DFT results

HSEsol predicts that Cs2MnI6 (Fm-3m) has a highest spin magnetic moment among all atomic sites of 4.019 Bohr magnetons.
r²SCAN gives Co3NiAl2 (Cm) (-0.8% biaxial strain parallel to (100)) a density of states within about 0.2 eV of the Fermi energy of 0.632 states/eV per atom, a DOS spin polarization near E_F of -43.07 %, a highest spin magnetic moment among all atomic sites of 1.637 Bohr magnetons, an energy relative to the unstrained structure of 0.409 meV atom⁻¹ and a mean in-plane stress σ_∥ (positive = tensile) of -0.708 GPa.
GGA-PBEsol predicts that Ag2UF6 (P-62m) has a highest spin magnetic moment among all atomic sites of 1.662 Bohr magnetons.
LDA predicts that Mn4SnC2As (P-6m2) (in the Mn4GeC2As lattice) has a calculated band gap E_g of 0.0 eV.
r²SCAN gives HgZnSeTe (Pmn21) (remark: doubtful: the gap is so narrow that the bands may be crossed or inverted) a calculated band gap E_g of 0.1 eV.
GGA-PBEsol gives TiPd2NiGe2 (P-4m2) (in the ZrPd2NiGe2 lattice) a density of states within about 0.2 eV of the Fermi energy of 1.051 states/eV per atom.
evGW0@PBEsol predicts that Cs4NiPtSe4 (Cm) has a calculated minimum direct band gap of 1.970 eV.
SevenNet-l3i5 (machine-learned potential) gives Mn3Co4Sn (P4/mmm) an elastic tensor component C44 of 111.9 GPa, a Poisson's ratio (Hill) of 0.235, an isotropic aggregate V_P of 4.878 km s⁻¹, a polycrystalline shear wave velocity of 2.872 km s⁻¹ and an elastic-constant Debye temperature T_D of 403.3 K.